the second transition state in the aqueous cleavage of the Si-N bond of Si(NHSiH3)F2-NHSiH3 (a cluster model of silicon nitride) by HO2⁻ (keeping its O-O bond), 3 further explicit waters, etchant at 1 mol/L, associative path; at this point: H transfer by ωB97M-V/SMD//B3LYP-D4 => Si(central)–N(leaving) Wiberg index 0.53, partial charge on the central Si from IAO population analysis 1.86 e, IAO charge on the leaving N -1.08 e